Computed values

[rev-vdW-DF2] orthorhombic HfTa2ZrSi4 in Pmm2, No. 25, -1% equibiaxial strain in (001): density of electronic states g(E) within roughly 0.2 eV on either side of the Fermi level = 0.570 states/eV per atom
[r²SCAN] Hg2AsF in R3m, at 10 GPa: density of electronic states g(E) within roughly 0.2 eV on either side of the Fermi level = 0.223 states/eV per atom, ⟨vF⟩ = 6.731 10⁵ m/s
[optB88-vdW] trigonal Ba2Bi2Te5 in P-3m1, No. 164: density of electronic states g(E) within roughly 0.2 eV on either side of the Fermi level = 1.135 states/eV per atom
[PBE] AuCuSn2 in P-3m1, -4.5% uniaxial strain along [1-100]: density of electronic states g(E) within roughly 0.2 eV on either side of the Fermi level = 0.353 states/eV per atom, ⟨vF⟩ = 10.83 10⁵ m/s, uniaxial stress (tension positive) = -2.701 GPa
[r2SCAN+rVV10] hexagonal TaMoP2Cl2 in P-6m2, No. 187: density of electronic states g(E) within roughly 0.2 eV on either side of the Fermi level = 0.626 states/eV per atom
[PBEsol] orthorhombic BaFe2P2I2 in Immm, No. 71, +1% [100] uniaxial strain, lateral dimensions fixed (remark: doubtful): density of electronic states g(E) within roughly 0.2 eV on either side of the Fermi level = 0.384 states/eV per atom, spin polarisation in the vicinity of the Fermi level = 0.56 %
[PBEsol] alpha-MoB2, +2.25% shear, axes [0001] and [11-20]: density of electronic states g(E) within roughly 0.2 eV on either side of the Fermi level = 0.483 states/eV per atom, ⟨vF⟩ = 6.505 10⁵ m/s, E_strain = 2.124 meV per atom, shear stress σs = 3.592 GPa
[r2SCAN+D3(BJ)] hexagonal SrAu5 in P6/mmm, No. 191 (remark: doubtful): density of electronic states g(E) within roughly 0.2 eV on either side of the Fermi level = 0.358 states/eV per atom
[PBE+D3(BJ)] orthorhombic AlB3As4 in Pmm2, No. 25: density of electronic states g(E) within roughly 0.2 eV on either side of the Fermi level = 0.053 states/eV per atom
[LDA] α-SnO: density of electronic states g(E) within roughly 0.2 eV on either side of the Fermi level = 0.035 states/eV per atom
[PBEsol] tetragonal TiNbRu2 in P4/mmm, No. 123, lattice fixed to that of TiMoRu2: density of electronic states g(E) within roughly 0.2 eV on either side of the Fermi level = 0.816 states/eV per atom, ⟨vF⟩ = 4.043 10⁵ m/s
[PBEsol] monoclinic PdNiGe2 in P21/m, No. 11, under uniaxial strain of -1.5% in the [010] direction: density of electronic states g(E) within roughly 0.2 eV on either side of the Fermi level = 0.353 states/eV per atom, uniaxial stress (tension positive) = -1.208 GPa